Q: What does HSE06 give for ZrSiC2 (space group P3m1) (remark: doubtful: it includes the strain energy of another functional's geometry)?
A: The formation energy per atom is -0.06 eV per atom.

Q: What does HSE06 give for K2GeSnBi2 (space group P3m1)?
A: The formation energy per atom is -0.24 eV per atom.

Q: What does rVV10 give for ZrSnSe3Te (space group P3m1)?
A: The formation energy per atom is -0.72 eV per atom.

When AlCu (C2/m) is measured, the formation enthalpy is -9.8 kcal/mol (298 K).
Task: estimate the RPA@r²SCAN result for AlCu (space group I41/amd).
Answer: formation energy per atom -0.11 eV per atom

Q: What does LDA give for Sn2Si3Ge5 (space group R3m)?
A: The formation energy per atom is 0.08 eV per atom.

Q: What does PBEsol give for KNa2VSe4 (space group I-42m)?
A: The formation energy per atom is -0.89 eV per atom.

Task: estimate the PET-OMat-S (machine-learned potential) result for SrAsH (space group R3m).
Answer: formation energy per atom -0.72 eV per atom

Task: estimate the r²SCAN+D3(BJ)-ATM result for Ti3AuN (space group Pm-3m).
Answer: formation energy per atom -1.17 eV per atom

Task: estimate the MACE-MPA-0 (machine-learned potential) result for Ti3Ni2Au3 (space group P-62m).
Answer: formation energy per atom -0.44 eV per atom

Q: What does AM05 give for Mg4MnSe2Te3 (space group Imm2) (remark: not the ground state)?
A: The formation energy per atom is -0.75 eV per atom.

Task: estimate the HSE06 result for Ag2LiAsSe4 (space group I-4).
Answer: formation energy per atom -0.38 eV per atom

Q: What does PBEsol give for InGa5Al2O12 (space group P1)?
A: The formation energy per atom is -2.14 eV per atom.

Task: estimate the PET-OMat-S (machine-learned potential) result for CuAl2AsS2 (space group I-4m2).
Answer: formation energy per atom -0.67 eV per atom

Q: What does SCAN+rVV10 give for AlGaSe5 (space group I-4)?
A: The formation energy per atom is -0.53 eV per atom.

Task: estimate the r²SCAN+SOC result for ZrTi2AlIn2 (space group I4/mmm).
Answer: formation energy per atom -0.36 eV per atom

Q: What does HSE06 give for WPt2S6 (space group C2/m) (remark: doubtful: it includes the strain energy of another functional's geometry)?
A: The formation energy per atom is -0.32 eV per atom.

Task: estimate the HSE06 result for Cu2GaBTe4 (space group I-4).
Answer: formation energy per atom -0.18 eV per atom

Task: estimate the PET-MAD-S 1.6 (machine-learned potential) result for Au4InSn3 (space group Pmm2).
Answer: formation energy per atom -0.16 eV per atom

Task: estimate the r2SCAN result for LaIrSiN (space group P4/nmm).
Answer: formation energy per atom -1.41 eV per atom

Q: What does PBEsol give for HfZrSi4C6 (space group Cm)?
A: The formation energy per atom is -0.07 eV per atom.

Q: What does vdW-DF-C09 give for LaCN2F (space group Cmcm)?
A: The formation energy per atom is -1.87 eV per atom.

Q: What does PBEsol give for Al2B4AsP5 (space group Cm) (remark: doubtful: it relaxed to a cell whose proportions differ from the given one's by over 8%)?
A: The formation energy per atom is -0.19 eV per atom.

Task: estimate the PET-MAD-S 1.6 (machine-learned potential) result for Hf4GaAlN2 (space group P-6m2).
Answer: formation energy per atom -1.19 eV per atom

Q: What does r²SCAN-L give for GaSb2BAs4 (space group P3m1)?
A: The formation energy per atom is 0.17 eV per atom.